Crystal, Space group, Method, Average nearest-neighbor distance at the 2-coordinate K site [angstrom]
KAlSe2O8, C2/m, r²SCAN, 2.803